DFT results

formula  space group  system  theory  remark  result
zinc blende AlN with Be on 12.5% of the cation sites and Sn on 12.5% of the cation sites  -  stress-free, one quasi-random Al36Be6Sn6N48 cell  HSE06 on r2SCAN+rVV10 geometries  this method missed its lab check  calculated energy band gap (counting any defect levels) 3.75 eV
Co diffusion along the symmetric tilt grain boundary of hcp Ru with boundary plane (101̄3) and tilt axis [12̄10]  -  -  PBEsol  the same calculation in r2SCAN missed its lab check  segregation energy relative to the most stable site in bulk Ru (negative = favourable) -0.27 eV
barium fluoride (BaF₂)  Fm3̄m, no. 225  fluorite, sheared on the (001) plane in the [100] direction, all other stresses relaxed to zero  RPBE  not checked against measurements; in r2SCAN an instability sets in before the peak  engineering shear strain γ at the ideal shear strength 38.5 %
ligand redistribution CoCl₂(g) + SiH(CH₃)₃(g) → CoHCl(g) + SiCl(CH₃)₃(g)  -  -  ωB97X-D3(BJ)  -  reacting Co-Cl bond length in reactant 1 2.09 Å; MBO of the reacting Co–Cl bond in reactant 1 1.13; Hirshfeld charge of Co in the first reactant 0.44 e; Si–H interatomic distance for the bond undergoing reaction in the second reactant 1.49 Å; Mayer bond order (MBO) of the reactive Si–H bond in the second reactant 0.94; Hirshfeld atomic charge q(Si) in the second reactant 0.36 e
a single Pd adatom at a B step (with a triangular microfacet) of Pt(111)  -  -  RPBE  the same calculation in r2SCAN+rVV10 missed its lab check on barriers  Ehrlich–Schwoebel barrier for hopping (step-descent saddle energy minus terrace saddle energy) 0.211 eV
amorphous SiO2 on amorphous InGaZnO4 (model 2)  -  Sn on Ga's site with added F (charge 0; 5.0 Å into the amorphous InGaZnO4 from the interface; nearest its centre are F at 1.0 Å, Sn at 1.0 Å and O at 2.0 Å) in a stack  PBEsol on HSE06 geometries  atoms' shifts narrowly missed their lab check; one small model of the interface  change in initial-state Zn 2p binding energy caused by the defect at one atom 3.1 Å from its centre -0.39 eV; defect-induced chemical shift of the oxygen 1s binding energy (initial state, one atom, lower-valued of 2 environments at 3.1 Å from the defect centre) -0.03 eV; change in O 1s binding energy on introducing the defect (initial-state model, single atom, higher in value of 2 kinds of site 3.1 Å from the defect centre) 0.66 eV; change in initial-state O 1s binding energy caused by the defect at one atom 3.2 Å from its centre 0.04 eV; change in initial-state O 1s binding energy caused by the defect at one atom 3.3 Å from its centre -0.34 eV; change in initial-state O 1s binding energy caused by the defect at one atom 3.4 Å from its centre 0.35 eV
tetragonal strontium titanate  -  substitutional cadmium on the titanium site, charge -1, spin 1/2, about C1 symmetry, nucleus: Sr with 11 O at 2.45 to 2.96 Å, 2.81 Å from the atom with the most spin  HSE06  this charge is never the stable one; some of the distortion may be the host's own  nuclear quadrupole coupling constant of ⁸⁷Sr -32.3 MHz; asymmetry of the EFG tensor 0.13; ∫(ρ↑ − ρ↓) dV over the atom's Voronoi cell -0.004 electrons; atomic s spin population ρs (PAW sphere) -0.002 electrons; d-orbital spin population in the atom's PAW sphere -0.004 electrons
(110) surface of germanium with every outermost atom terminated by a single hydrogen atom  -  etch step (*Ge)(*GeH)2Ge• + BCl3(g) → (*Ge)(*GeH)2GeCl + BCl2(g) (the dangling bond taking Cl from BCl3), 1.36 nm² supercell  transition-state theory on HSE06-D3(BJ)//r2SCAN+rVV10 with a ωB97M-V cluster correction  r2SCAN+rVV10 missed its lab check on barriers; semilocal DFT tends to lower or remove radicals' barriers; the products lie above the transition state  common logarithm of the rate in s⁻¹ per empty site for crossing the barrier from the gas at 1 Torr and 25 °C -17.4; common logarithm of the rate in s⁻¹ per empty site for crossing the barrier from the gas at 1 Torr and 250 °C -8.9; common logarithm of the rate in s⁻¹ per empty site for crossing the barrier from the gas at 1 Torr and 600 °C -4.1; common logarithm of the rate coefficient in s⁻¹ for crossing the barrier from the adsorbed state at 25 °C -12.4; common logarithm of the rate coefficient in s⁻¹ for crossing the barrier from the adsorbed state at 250 °C -1.6; common logarithm of the rate coefficient in s⁻¹ for crossing the barrier from the adsorbed state at 600 °C 4.2
tetragonal rutile tin dioxide  -  substitutional gallium on the tin site adjacent to a vacancy on the oxygen sublattice, charge +2, spin 1/2, about Cs symmetry, nucleus: Sn with 6 O at 2.05 to 2.11 Å, 4.7 Å from the atom with the most spin, mean of 2 alike  PBEsol on HSE06 geometries  -  ∫(ρ↑ − ρ↓) dV over the atom's Voronoi cell 0.000 electrons
Bi_1 on clean GaN(101̄0)  -  -  PBEsol  the same calculation in r2SCAN+rVV10 missed its lab check on barriers  lowest hopping diffusion barrier 0.644 eV; second-lowest directional hopping barrier for surface diffusion 1.430 eV
amorphous In-Ga-Zn-O (In:Ga:Zn = 1:4:1)  -  O atom (bonded to 2 Ga and 1 Zn; 3.11 Å from the defect) at interstitial H (charge -1; as a hydroxyl; nearest metals Ga at 2.4 Å, Ga at 2.7 Å, In at 2.8 Å, In at 3.0 Å and Ga at 3.1 Å)  HSE06 on r2SCAN geometries  such values missed their lab check; a learned potential made the glass; metals trap two of the electrons, and in HSE06 such forms are almost never as stable as charge +1  ¹⁷O quadrupole coupling C_Q (eQV_zz/h) 5.03 MHz
molybdenum disilicide (MoSi₂)  I4/mmm, no. 139  substitutional scandium on the silicon site  optB86b-vdW on r2SCAN geometries  not checked against measurements; may not be converged with the cell's size  heat of solution of scandium (references: bulk Sc and bulk Si) 0.94 eV
α-alumina  -  substitutional scandium on the aluminum site, net charge -1, 1 unpaired e⁻, 1E20 defects/cc, free-carrier scattering omitted  HSE06 (partly with r2SCAN force constants) + T-matrix and Boltzmann transport  the same calculation in r2SCAN missed its lab check on dopants that give free carriers; the defect's scattering is probably a little low; leaves out scattering by the defect's spin or reorientation  in-plane (⊥ c) lattice thermal conductivity at 300 K 29.3 W/m-K; phonon thermal conductivity parallel to the c-axis at T = 300 K 28.9 W/m-K
purple plague (AuAl₂)  Fm3̄m, no. 225  substitutional scandium on the gold site, chemical potentials bounded by the elemental phases or spontaneous vacancy formation, competing compounds not considered  RPBE on r2SCAN geometries  not checked against measurements  solution energy of Sc under Au-rich conditions, relative to bulk Sc 2.91 eV; solution energy of Sc under Al-rich conditions, relative to bulk Sc 1.66 eV
zinc-blende gallium phosphide  -  substitutional cadmium on the gallium site adjacent to substitutional zinc on the gallium site, charge -1, spin 1/2, about Cs symmetry, nucleus: P with 4 Ga at 2.35 to 2.37 Å, 3.73 Å from the atom with the most spin, mean of 2 alike  r2SCAN on HSE06 geometries  the isotropic part lacks core polarization  isotropic component of the phosphorus-31 hyperfine tensor 17.5 MHz; ³¹P dipolar HFC A_dip (A∥ = A_iso + 2A_dip) 10.9 MHz
low-cristobalite SiO₂(101) carrying 4.9 single silanol (≡Si–OH) sites per nm²  -  etch step (*O)SiF2(CH3) + HF(g) → *OH + SiF3(CH3)(g) (HF breaking the last Si-O back bond), 1.63 nm² supercell  r2SCAN+rVV10  -  Si-F distance at the transition state (a bond that the reaction forms) 1.89 Å; O-H distance at the transition state (a bond that the reaction forms) 1.14 Å; fluorine–hydrogen separation in the transition state for the bond that breaks 1.23 Å; silicon–oxygen separation in the transition state for the bond that breaks 1.76 Å; TS imag. freq. (lower limit) 652 cm-1
reaction MoH2Cp2* → MoHCp2* + H* on Mo(321) precovered with 1.8 (Cp) per nm²  -  1.67 nm² surface supercell  RPBE//rev-vdW-DF2  an adsorbate's ring lies on the surface, and has nearly left its metal; an adsorbed state may be short-lived; it may split as it lands  forward barrier Ea,fwd, referenced to the adsorbed reactant 0.02 eV
amorphous In-Ga-Zn oxide (In:Ga:Zn = 1:1:2)  -  Zn atom (bonded to 3 O and 1 H; to 4 O without the defect; 1.73 Å from the defect) at an O vacancy holding one H (charge -1; as H on metal; the missing O was bonded to 2 In and 2 Zn; nearest metals Zn at 1.7 Å, Zn at 2.0 Å, In at 2.1 Å, In at 2.1 Å and In at 3.1 Å)  r2SCAN  not checked against measurements; a learned potential made the glass; it may ionize in a larger cell; metals trap two of the electrons, and in HSE06 such forms are almost never as stable as charge +1; without the cell's charged background, about 0.2 eV higher per unit of positive charge; with the core hole its sign may differ  initial-state ΔBE(Zn 1s) vs. the Zn mean in the defect-free film 0.39 eV; defect-induced initial-state shift in the Zn 1s binding energy of the same atom 0.57 eV
tellurobismuthite (bismuth telluride)  -  substitutional hydrogen on the tellurium site, 6c site, 3 Bi and 2 Te neighbors at an average distance of 3.36 Å  r2SCAN+rVV10  -  Bader charge of the H atom in charge state +1 -0.34 e; Bader charge of the H atom in charge state -3 -0.28 e
CH₃C(O)CHC(CH₂)O* → CH₃CCHC(CH₂)O* + O* on the Ni/Si-terminated NiSi(010) surface (lattice parameters b < a < c)  -  -  r2SCAN+rVV10//rev-vdW-DF2  not checked against measurements  ΔEr (each adsorbed species calculated separately) -0.81 eV
otherwise clean Si(001)-2×1 with a top layer of Ge  -  reaction SnH2* → SnH* + H* (decomposition of an adsorbed fragment; the group's H moves to a surface Ge atom that is two bonds from its site) bridging the two atoms of one dimer (Ge and Ge), 2.36 nm² surface cell  r2SCAN+rVV10  not checked against measurements  ΔE -0.49 eV
amorphous In-Ga mixed oxide with a molar In-to-Ga ratio of 1:2  -  Ga atom (bonded to 4 O; 3.68 Å from the defect) at an O vacancy (charge +2; the missing O was bonded to 1 In and 2 Ga; nearest metals Ga at 1.7 Å, Ga at 2.0 Å, In at 2.5 Å, Ga at 3.0 Å and Ga at 3.0 Å)  HSE06 on r2SCAN geometries  such values missed their lab check; a learned potential made the glass  nuclear quadrupole coupling constant C_Q of ⁷¹Ga 17.0 MHz
wurtzite zinc oxide  -  substitutional silver on the zinc site adjacent to substitutional silicon on the zinc site, lowest-energy configuration for each charge state  HSE06  not checked against measurements  lowest of the three principal elastic dipole components, charge +1, Fermi level pinned to the VBM (positive = lattice dilation) 4.2 eV; median eigenvalue of Pij for q = +1 and EF = Ev (positive = lattice expansion) 4.8 eV; most positive principal value of the elastic dipole tensor for charge state +1, Fermi level pinned at the VBM (positive for an expansive defect) 7.4 eV
3-atom Ti cluster on bare C54-TiSi₂(001)  -  lowest energy found, reactions with the surface allowed  r2SCAN+rVV10  this method missed its lab check; may include a change of the surface itself; it reacts with the surface, and a lower structure may well be missing; the thin slab distorts; the surface is metastable, as it has a lower form  island binding energy per atom with respect to well-separated adatoms (> 0 if bound) -2.08 eV; per-atom energy with the bulk metal as zero -0.25 eV; E_bind per atom, free-atom reference (positive = stable) 5.12 eV